Calculated properties

In-Ga-Zn oxide (amorphous, 2:2:1 metal atomic ratio), O atom (bonded to 2 In and 1 Ga at 1.90 to 2.14 Å), sample 8, generated by quenching, no defect introduced by r2SCAN with semicore states (remark: such values missed their lab check; a learned potential made the glass) → ¹⁷O C_Q 6.17 MHz
Ni(NH<sub>3</sub>)<sub>2</sub>(OH)(H<sub>2</sub>O)<sub>3</sub>⁺ (aq), octahedral, S = 1 by ωB97M-V/SMD//B3LYP-D4 with no outer waters → IAO-derived charge on the nickel atom 1.35 e, mean charge on an ammine (NH3) ligand from intrinsic atomic orbital analysis 0.13 e, average IAO charge per water ligand 0.04 e, q<sub>IAO</sub>(OH ligand) -0.75 e, highest IAO charge on any H atom 0.429 e, unpaired spin population on the Ni atom 1.75
SiH4 adsorbed on Si-terminated C49-TiSi2(021) (axes a < c < b) by optB88-vdW//rev-vdW-DF2 (remark: the same calculation in rev-vdW-DF2 missed its lab check) → ΔE<sub>ads</sub> (negative for stable adsorption) -0.21 eV
Si(100)-(2×1) surface made up of H–Si–Si–NH<sub>2</sub> dimers with all NH<sub>2</sub> groups on one side of the row, band of the antisymmetric N-H stretch of weakly hydrogen-bonded NH2 bonded to Si (one mode per cell) at the reacting site after the step N-H* + SiMe3(NMe2) → N-SiMe3* + HNMe2, computational cell 1.2 nm² in area by rev-vdW-DF2 (remark: the product may have lower forms) → mean internuclear distance r of the bonds taking part in the stretch 1.022 Å